Computed values

Task: estimate the LAK on r2SCAN geometries result for an O atom (bonded to 4 Zn at 1.93 to 2.03 Å) in amorphous Ga-Zn oxide (Ga:Zn = 1:2) (defect-free, quenched sample 5) (remark: such values missed their lab check; a learned potential made the glass).
Answer: ¹⁷O QCC (C_Q) 1.59 MHz

Q: What does r2SCAN give for an O atom (bonded to 1 In and 2 Ga; 3.42 Å from the defect) at an O vacancy (charge 0; the missing O was bonded to 1 In, 2 Ga and 1 Zn; nearest metals Ga at 1.5 Å, Zn at 1.7 Å, Ga at 2.3 Å, In at 2.3 Å and Ga at 3.5 Å) in amorphous In-Ga-Zn-O (In:Ga:Zn = 1:4:1) (remark: such values missed their lab check; a learned potential made the glass)?
A: The ¹⁷O QCC (C_Q) is 5.16 MHz and the EFG tensor asymmetry is 0.64.

Task: estimate the r2SCAN with semicore states result for an O atom (bonded to 1 Ga and 3 Zn at 1.86 to 2.08 Å) in amorphous In-Ga-Zn-O (In:Ga:Zn = 2:1:3) (quenched, defect-free, sample ID 5) (remark: such values missed their lab check; a learned potential made the glass).
Answer: ¹⁷O QCC (C_Q) -2.43 MHz

Task: estimate the LAK on r2SCAN geometries result for an O atom (bonded to 1 In, 1 Ga and 1 Zn; 3.14 Å from the defect) at an O vacancy holding one H (charge +1; as H on metal; the missing O was bonded to 2 In and 1 Ga; nearest metals Ga at 1.7 Å, In at 2.2 Å, In at 2.3 Å, Ga at 3.0 Å and Zn at 3.1 Å) in amorphous InGaZnO4 of low density (4.75 g/cm³) (remark: such values missed their lab check; a learned potential made the glass).
Answer: ¹⁷O QCC (C_Q) -3.51 MHz

Task: estimate the r2SCAN result for an O atom (bonded to 3 In and 1 Zn; 3.78 Å from the defect) at an O vacancy holding two H (charge +2; as one H on metal and a hydroxyl; the missing O was bonded to 4 In; nearest metals In at 2.1 Å, In at 2.3 Å, In at 2.3 Å, In at 2.7 Å and Zn at 3.7 Å) in amorphous In-Zn-O with In:Zn = 2:1 (remark: such values missed their lab check; a learned potential made the glass).
Answer: ¹⁷O QCC (C_Q) 2.16 MHz and EFG tensor asymmetry 0.82

Q: What does HSE06 on r2SCAN geometries give for an O atom (bonded to 4 In; 2.99 Å from the defect) at interstitial H (charge -1; as H on metal; nearest metals In at 1.9 Å, In at 2.0 Å, In at 2.9 Å, Zn at 3.1 Å and Zn at 3.4 Å) in amorphous In-Zn oxide (In:Zn = 5:1) (remark: such values missed their lab check; a learned potential made the glass; usually not the lowest form at this charge)?
A: The ¹⁷O QCC (C_Q) is -2.31 MHz.

Task: estimate the LAK on r2SCAN geometries result for an O atom (bonded to 4 Zn; 3.70 Å from the defect) at interstitial H (charge -1; as a hydroxyl; nearest metals Zn at 2.3 Å, Zn at 2.3 Å, Zn at 2.4 Å, Zn at 2.4 Å and Zn at 2.5 Å) in amorphous Ga-Zn-O with Ga:Zn = 1:5 (remark: such values missed their lab check; a learned potential made the glass; it may ionize in a larger cell; metals trap two of the electrons, and in HSE06 such forms are almost never as stable as charge +1; includes a lasting rearrangement of the glass).
Answer: ¹⁷O QCC (C_Q) -3.41 MHz

Task: estimate the r2SCAN with semicore states result for an O atom (bonded to 2 In and 2 Zn at 1.98 to 2.27 Å) in amorphous In-Zn oxide (In:Zn = 1:1) (defect-free, quenched sample 6) (remark: such values missed their lab check; a learned potential made the glass).
Answer: ¹⁷O QCC (C_Q) -1.92 MHz

Q: What does LAK on r2SCAN geometries give for an O atom (bonded to 3 In at 2.05 to 2.16 Å) in amorphous In-Ga-Zn-O (In:Ga:Zn = 5:1:6) (quenched, defect-free, sample ID 5) (remark: such values missed their lab check; a learned potential made the glass)?
A: The ¹⁷O QCC (C_Q) is 5.17 MHz.

Q: What does LAK on r2SCAN geometries give for an O atom (bonded to 3 In and 1 Zn; 3.51 Å from the defect) at interstitial H (charge +1; as a hydroxyl; nearest metals Zn at 2.5 Å, In at 2.8 Å, In at 2.9 Å, In at 3.0 Å and In at 3.0 Å) in amorphous In-Ga-Zn-O (In:Ga:Zn = 10:1:1) (remark: such values missed their lab check; a learned potential made the glass; the structure isn't a minimum in HSE06; includes a lasting rearrangement of the glass)?
A: The ¹⁷O QCC (C_Q) is 3.26 MHz.

Q: What does HSE06 on r2SCAN geometries give for an O atom (bonded to 1 In and 3 Zn; 2.50 Å from the defect) at an O vacancy (charge 0; the missing O was bonded to 5 Zn; nearest metals Zn at 1.7 Å, Zn at 1.8 Å, Zn at 2.0 Å, Zn at 2.1 Å and Zn at 2.5 Å) in amorphous In-Zn-O with In:Zn = 1:2 (remark: such values missed their lab check; a learned potential made the glass; it may ionize in a larger cell)?
A: The ¹⁷O QCC (C_Q) is 1.81 MHz.

Q: What does HSE06 on r2SCAN geometries give for an O atom (bonded to 3 In and 1 Zn; 3.02 Å from the defect) at an O vacancy holding one H (charge +1; as H on metal; the missing O was bonded to 2 In and 2 Ga; nearest metals Ga at 1.9 Å, In at 2.3 Å, Ga at 2.5 Å, In at 2.8 Å and Ga at 3.6 Å) in amorphous In-Ga-Zn-O (In:Ga:Zn = 2:3:1) (remark: such values missed their lab check; a learned potential made the glass)?
A: The ¹⁷O QCC (C_Q) is -2.91 MHz.